When nitrogen trifluoride [I23, cubic] is calculated with BSE on r²SCAN, the F K-edge XLD is 0.00 Mb and the Bethe-Salpeter exciton binding energy E$_{b}$ of the first F 1s absorption peak is 8.9 eV.